DFT results

* NaMg4Sc (space group F-43m), neutral Sc-on-Na antisite, 24-atom cell: DFT (PBEsol) avg. 1NN radial relaxation around the defect (+ outward, − inward) -0.085 angstrom, max. displacement of host atoms 0.152 angstrom
* In-W compound InW (space group Pm3̄m): LDA (VWN) (remark: doubtful: it includes the strain energy of another functional's geometry) mixing enthalpy (reference states: W and In, both in space group Im3̄m) 864.4 meV per atom
* cubic perovskite FeSrO₃: r2SCAN meta-GGA density of states within about 0.4 eV of the Fermi energy 0.169 states/eV per atom, spin polarization near the Fermi level 13.24 %, largest local spin magnetic moment μ_spin 3.370 Bohr magnetons [expt.: ordered moment 2.7 μB (cubic perovskite, for Fe, spiral order, near-stoichiometric oxygen)]
* (0001)-oriented quartz-type GeO₂ surface, 7.6 Å thin film: r2SCAN meta-GGA ionization potential (IP) 8.60 eV
* Sn₂SSe (space group Pmc2₁), sheet, 3 monolayers: HSE06@PBE calculated smallest direct gap 1.403 eV
* (1 0 0)-oriented Al₃Ga₂P₂As₃ surface (space group Imm2), 8.0 Å thin film: PBE+D3(BJ) (remark: doubtful: it includes the strain energy of another functional's geometry) E_surf 0.96 J/m^2
* Nb2WMo3S6Se6 (space group P-62m): MACE-MPA-0 (machine-learned potential) (remark: doubtful: it includes the strain energy of another functional's geometry) heat of formation -0.81 eV/atom
* In₂PBr (space group Pmn2₁), sheet, 2 monolayers: DFT-LDA EA 5.57 eV
* Ni-Cu compound Ni₂Cu₅ (space group C2/m), (1 0 0)-oriented surface, 8.2 Å thin film: DFT (PBEsol) WF 4.72 eV
* Sr4Ca4SnGe3 (space group Pm): RPBE+D3 effective mass of electrons 0.21 m_e
* hafnium molybdenum nitride HfMoN₂ (space group P6̄): DFT (PBE) volumetric mass density 10.79 g cm⁻³, mean nearest-neighbor separation 2.095 angstrom, lattice parameter along the a axis 5.255 angstrom, lattice parameter c 5.839 angstrom, average bond length from Mo to its 3 closest atoms 2.101 angstrom
* lead tin selenide PbSnSe₃ (space group P3m1), sheet, layer number N = 1: DFT-LDA (remark: doubtful) WF 5.74 eV